Computed values

With rVV10, we obtain for Sn3S4Se2 [P3m1, trigonal] an elastic constant C13 of 17.92 GPa, an elastic constant C33 of 32.78 GPa, an elastic constant C44 of 9.70 GPa and a Poisson's ratio (Hill average) of 0.272.
Calculations on Ru2Al3 [P-3m1, trigonal] with PBEsol yield a density of states within about 0.2 eV of the Fermi level of 0.374 states/eV per atom.
With HSE06, we obtain for CaBiAsO6 [P312] (-0.5% biaxial strain in the (11-20) plane) a calculated band gap of 3.28 eV.
With r²SCAN, we obtain for 6H-zinc monosulfide [P63mc, hexagonal] (at 3 GPa) a static dielectric constant of 8.1. Experiment gives ZnS (phase not stated) at ambient pressure a static permittivity of 8.6 (at 94 GHz).
With PBEsol, we obtain for MgLu2N [P63/mmc, hexagonal] a formation energy of -0.90 eV per atom.
Calculations on CaZn4Se5 [I-4m2, tetragonal] with optB88-vdW yield an electron effective mass of 0.12 electron masses.
Calculations on diindium trioxide [R-3, rhombohedral] with PBEsol yield a calculated band gap of 1.17 eV. Measurements on In2O3 (cubic, Ia-3) find a band gap of 2.8 eV.
Calculations on vanadium(V) oxide arsenate [P4/nmm, tetragonal] with r²SCAN+D3(BJ) (remark: doubtful: two programs disagree under rVV10) yield an electron effective mass of 3.15 electron masses.